Simulation summary

Within PBEsol+D3(BJ), the (11-20) surface of BaSrAu4 (space group P6/mmm) (9.5 Å film) (remark: doubtful: it includes the strain energy of another functional's geometry) is found to have a surface energy of 1.25 J/m².

A substitutional Ag impurity at the Rh site in CeCo4B4-type YRh₄B₄ (12.5% Ag-doped) was studied in HSE06, where its density of states within about 0.4 eV of the Fermi level equals 0.290 states/eV per atom.

Measurements on Ni (Fm-3m) find a mean surface energy of 1.73 J/m². Within HISS, a Ni(0001) slab (space group R3̄m) (thickness t = 12.0 Å) (remark: doubtful: it includes the strain energy of another functional's geometry) is found to have a surface energy of 1.20 J/m².

Zr2N (space group P-3m1) was studied in PBEsol, where its calculated band gap equals 0.00 eV.

a wolframite-type GaNbO₄(001) slab (thickness t = 12.4 Å) was studied in HISS+SOC (remark: doubtful: it includes the strain energy of another functional's geometry), where its surface energy equals 1.46 J/m².

The (110) surface of Ta5W4Al (space group P4/mmm) (6.9 Å film) was studied in r2SCAN+SOC (remark: doubtful), where its density of states within about 0.2 eV of the Fermi level equals 0.860 states/eV per atom.

Within HISS, a Ti₂HgBr₄(010) slab (space group C2/m) (thickness t = 3.4 Å) is found to have an ionization potential of 4.50 eV.

a WMo₂Si₆(001) slab (space group Fmmm) (thickness t = 13.6 Å) was studied in r2SCAN, where its mean distance to the nearest neighbour equals 2.551 Å, its distance between the film's outermost nuclei equals 11.32 Å and its shortest distance between two atoms equals 2.508 Å.

A neutral P vacancy (site 1 of 5) in ordered In₀.₃₇₅Ga₀.₆₂₅P₀.₆₂₅As₀.₃₇₅ (space group Pmm2) (32-atom simulation cell) was studied in HSE06, where its calculated widest gap near the Fermi level equals 0.366 eV and its calculated gap between filled and empty levels equals 0.000 eV.

Within PBEsol, Ta₅Ti₃C₈ (space group C2/m) is found to have a density of states within about 0.4 eV of the Fermi level of 0.305 states/eV per atom.

Within SevenNet-0+D3(BJ) (machine-learned potential), a two-dimensional (2D) nanosheet of ScSb₃Se₄Te₂ (space group Pm) (2-layer) is found to have a cleavage energy of 0.44 J/m².

Within r2SCAN+D4, neutral antisite Ba on the In sublattice (4-fold site) in BaAuIn₃ (space group I4mm) (25-atom simulation cell) is found to have a density of states within about 0.4 eV of the Fermi level of 0.383 states/eV per atom.